With HSE06 hybrid DFT, we obtain for Ni at the Ir position (Ni_Ir) in RhIrY₂ [Fm-3m] (substitution level 1/8) a DOS within ~0.4 eV of E_F of 0.336 states/eV per atom.
With PBEsol+SOC, we obtain for a (100) slab of UOSe [P4/nmm] (5.7 Å thick) (remark: doubtful) a DOS within ~0.2 eV of E_F of 1.603 states/eV per atom.
Calculations on OsRh4 [C2/m] with r2SCAN meta-GGA yield an average volume per atom of 14 Å^3/atom.
Calculations on CoRh [I4₁/amd] with BLYP yield a DOS within ~0.2 eV of E_F of 1.639 states/eV per atom, a ⟨v_F⟩ of 2.825 10⁵ m/s, a spin polarization around the Fermi energy of -4.85 % and a maximum spin magnetic moment on a single atom of 1.404 μB.